* niobium monocarbide (space group Fm-3m), (111) cleavage, cleaved along a stepped path, lateral cell parameters 6.34 Å, 6.34 Å and 60°: r²SCAN+rVV10 on r²SCAN geometries (remark: not checked against measurements) relaxed W_sep (two-surface total, lowest-energy r2SCAN geometry found) 6.70 J m⁻²
* aluminum (space group Fm-3m), cleavage along a (111) plane doped with Mg at Al sites, Γ_Mg = 3.63 nm⁻² (1 per 4 primitive 2D cells), cell charge q = 0, cleaved between atomic planes spaced by 2.30 Å: r²SCAN (remark: not checked against measurements) relaxed work of separation W_sep (both surfaces combined) 1.707 J m⁻²
* TaN (space group Fm-3m), cleavage on the (100) plane, cut between atomic planes 2.20 Å apart, with Ta and N outermost on both sides: r²SCAN+rVV10 on r²SCAN geometries (remark: not checked against measurements; in r2SCAN the structure is unstable, or nearly so, even before it's strained; may depend on the slab's thickness; r2SCAN probably overstates the clean faces' magnetism) relaxed work of separation W_sep in the 1×1 surface cell (both surfaces combined) 2.56 J m⁻²
* zirconium diboride (space group P6/mmm), (0001) cleavage, isostructural with AlB2, split between atomic planes initially 1.78 Å apart, exposing Zr on one face and B on the opposite face: PBEsol on rescaled r²SCAN geometries (remark: not checked against measurements; may be of another magnetic state) relaxed work of separation W_sep in the 1×1 surface cell (both surfaces combined) 8.38 J m⁻², unrelaxed work of separation (both surfaces combined) 8.59 J m⁻², ideal cleavage strength (rigid separation, estimated at the opening where the r2SCAN stress peaks) 49.6 GPa
* diplatinum silicide (space group I4/mmm), (101) cleavage, cut between atomic planes 1.64 Å apart, with Pt outermost on both sides: RPBE on rescaled r²SCAN geometries (remark: not checked against measurements) relaxed work of separation W_sep in the 1×1 surface cell (both surfaces combined) 2.11 J m⁻², unrelaxed work of separation (both surfaces combined) 2.49 J m⁻², ideal cleavage strength (rigid separation, estimated at the opening where the r2SCAN stress peaks) 20.6 GPa
* GeTe (space group R3m), cleavage on the (11-20) plane, polar rhombohedral structure, cut between atomic planes 2.09 Å apart, with Ge and Te outermost on both sides: r²SCAN (remark: not checked against measurements) relaxed work of separation W_sep in the 1×1 surface cell (both surfaces combined) 0.711 J m⁻², unrelaxed work of separation (both surfaces combined) 1.114 J m⁻², ideal cleavage strength (rigid separation) 7.48 GPa, separation δ at maximum traction 0.6 angstrom, rigid decohesion energy per bond crossing the cleavage plane 0.46 eV
* C (space group Fd-3m), cleavage on the (110) plane, cut between atomic planes 1.26 Å apart: HSE06 on r²SCAN geometries (remark: not checked against measurements) relaxed work of separation W_sep in the 1×1 surface cell (both surfaces combined) 11.87 J m⁻²
* Co (space group P63/mmc), cleavage through a sheet of Mg on Co sites in the (0001) plane, 4.78 Mg per nm² or 1 per 4 primitive cells of the plane, neutral cell, cut between atomic planes 1.98 Å apart: r²SCAN on rescaled PBEsol geometries (remark: not checked against measurements) relaxed work of separation W_sep (both surfaces combined) 3.19 J m⁻²
* beryllium (space group P6_3/mmc), (10-11) cleavage, bulk interplanar distance at the cut d = 1.43 Å: r²SCAN+rVV10 on r²SCAN geometries (remark: not checked against measurements) relaxed work of separation W_sep in the 1×1 surface cell (both surfaces combined) 4.24 J m⁻², unrelaxed work of separation (both surfaces combined) 4.35 J m⁻², ideal cleavage strength (rigid separation, estimated at the opening where the r2SCAN stress peaks) 38.1 GPa
* HfO2 (space group P21/c), cleavage on the (-111) plane, baddeleyite structure, axes a < b < c, β = 100°, cut between atomic planes 0.67 Å apart, with O outermost on both sides: r²SCAN (remark: not checked against measurements) relaxed work of separation W_sep in the 1×1 surface cell (both surfaces combined) 2.56 J m⁻², unrelaxed work of separation (both surfaces combined) 3.44 J m⁻², ideal cleavage strength (rigid separation) 28.6 GPa, separation δ at maximum traction 0.4 angstrom, rigid decohesion energy per bond crossing the cleavage plane 1.18 eV
* TaC (space group Fm-3m), cleavage on the (110) plane, cut between atomic planes 1.58 Å apart, with Ta and C outermost on both sides: r²SCAN (remark: not checked against measurements; may depend on the slab's thickness; r2SCAN probably overstates the clean faces' magnetism) relaxed work of separation W_sep in the 1×1 surface cell (both surfaces combined) 6.90 J m⁻²
* purple gold (space group Fm-3m), (110) cleavage, fluorite structure, cleaved between atomic layers 2.12 Å apart, both surfaces terminated by Au and Al: PBEsol on rescaled r²SCAN geometries (remark: not checked against measurements) relaxed work of separation W_sep in the 1×1 surface cell (both surfaces combined) 2.66 J m⁻², unrelaxed work of separation (both surfaces combined) 2.67 J m⁻², ideal cleavage strength (rigid separation, estimated at the opening where the r2SCAN stress peaks) 18.4 GPa